Calculated properties

the gas-phase reaction SiH2(NEt2)2 + NH3 → SiH(NH2)(NEt2)2 + H2 by transition-state theory on ωB97M(2)//PBE0-D3(BJ) (remark: not checked against measurements; the barrier from the reactants' complex may be much higher) → log10 of the rate per molecule in s⁻¹ at a co-reactant partial pressure of 100 Pa and 200 °C -14.8, log10 of the rate per molecule in s⁻¹ at a co-reactant partial pressure of 100 Pa and 300 °C -12.0, log10 of the rate per molecule in s⁻¹ at a co-reactant partial pressure of 100 Pa and 400 °C -10.0
the gas-phase reaction Nb(OEt)5 + H2O → Nb(OH)(OEt)4 + EtOH by transition-state theory on r²SCAN-D4//PBE0-D3(BJ) (remark: not checked against measurements; the saddle lies below the separated products; the reactants first form a complex; the barrier from the reactants' complex may be much higher) → log10 of the rate per molecule in s⁻¹ at a co-reactant partial pressure of 100 Pa and 200 °C 4.2, log10 of the rate per molecule in s⁻¹ at a co-reactant partial pressure of 100 Pa and 300 °C 3.8, log10 of the rate per molecule in s⁻¹ at a co-reactant partial pressure of 100 Pa and 400 °C 3.5
the gas-phase reaction ZrCp2Me2 + HF → ZrCp2MeF + CH4 by transition-state theory on ωB97M(2)//PBE0-D3(BJ) (remark: not checked against measurements; the reactants first form a complex; the barrier from the reactants' complex may be much higher) → log10 of the rate per molecule in s⁻¹ at a co-reactant partial pressure of 100 Pa and 200 °C 2.7, log10 of the rate per molecule in s⁻¹ at a co-reactant partial pressure of 100 Pa and 300 °C 2.7, log10 of the rate per molecule in s⁻¹ at a co-reactant partial pressure of 100 Pa and 400 °C 2.6
gas-phase reaction GaCp + H2O → Ga(OH) + CpH by transition-state theory on PBE0-D3(BJ) (remark: not checked against measurements; the barrier from the reactants' complex may be much higher) → log10 of the rate per molecule in s⁻¹ at a co-reactant partial pressure of 100 Pa and 200 °C -3.6, log10 of the rate per molecule in s⁻¹ at a co-reactant partial pressure of 100 Pa and 300 °C -2.4, log10 of the rate per molecule in s⁻¹ at a co-reactant partial pressure of 100 Pa and 400 °C -1.5